1. LaCaPTe (R3m), neutral missing lanthanum atom, calculated in a cell of 28 atoms: DFT-LDA (remark: doubtful) net spin moment of the cell 0.000 μB
2. plattnerite (PbO2), strontium dopant on a lead site, 1 in every 8 substituted: rSCAN net spin moment of the cell 2.074 μB, largest spin moment on one atom 0.472 μB
3. H3CuZnO3Cl (P21/m), neutral hydrogen self-interstitial, calculated in a cell of 36 atoms: r²SCAN+D3(BJ) net spin moment of the cell 3 μB, largest spin moment on one atom 0.673 μB
4. AlYO3 (Pnma), germanium dopant on an aluminum site, 1 in every 8 substituted: PBEsol+SOC net spin moment of the cell 1 μB, largest spin moment on one atom 0.358 μB, largest orbital moment on one atom, in size 0.000 μB
5. ordered Sc0.375Ga0.25Al0.375N (P3m1), neutral missing aluminum atom (site 3 of 3), calculated in a cell of 64 atoms: r²SCAN+D3(BJ)-ATM net spin moment of the cell 3 μB, largest spin moment on one atom 0.625 μB
6. zinc-blende AlN, cobalt dopant on an aluminum site, dopant: Co, 12.5%: BLYP net spin moment of the cell 3.99 μB, largest spin moment on one atom 2.663 μB
7. TaKO3 (C2/c), barium dopant on a potassium site, 1 in every 8 substituted: SCAN+rVV10 net spin moment of the cell 1 μB, largest spin moment on one atom 0.355 μB
8. ordered In0.25Al0.75P0.5As0.5 (P3m1), neutral missing arsenic atom (next to 3 Al and 1 In), calculated in a cell of 72 atoms: r²SCAN (remark: doubtful: the moment doesn't fit the electron count, so bands are partly filled on this k-mesh) net spin moment of the cell 0.750 μB, largest spin moment on one atom 0.077 μB
9. RbPS3 (Immm), tin dopant on a phosphorus site, 1 in every 8 substituted: r²SCAN (remark: doubtful) net spin moment of the cell 0.231 μB, largest spin moment on one atom 0.089 μB
10. Sr2MgPoO6 (C2/m), Bi substituting for Po, 1 in 4: GGA-PBEsol (remark: doubtful) net spin moment of the cell 0.347 μB, largest spin moment on one atom 0.030 μB
11. TiIr6Rh (Fm-3m), Co substituting for Rh, 1 in 4: r²SCAN+rVV10 (remark: doubtful) net spin moment of the cell 1.857 μB
12. IrRh (R-3m), Co substituting for Ir, 1 in 16: r²SCAN+rVV10 (remark: doubtful) net spin moment of the cell 2.303 μB
13. Mo2WSe2Te4 (P-6m2), arsenic dopant on a tellurium site (site 2 of 2), 1 in every 16 substituted: r²SCAN net spin moment of the cell 1 μB, largest spin moment on one atom 0.172 μB
14. normal spinel Al2MgO4, phosphorus dopant on an oxygen site, 1 in every 32 substituted: GGA-PBEsol net spin moment of the cell 1 μB, largest spin moment on one atom 0.403 μB
15. Ruddlesden-Popper ZrBa2O4 (I4/mmm), phosphorus dopant on an oxygen site (next to 2 Zr), 1 in every 20 substituted: HSE net spin moment of the cell 1 μB, largest spin moment on one atom 0.476 μB
16. CsCl2 (I4/mmm), strontium dopant on a cesium site, 1 in every 10 substituted: r²SCAN net spin moment of the cell 1 μB, largest spin moment on one atom 0.446 μB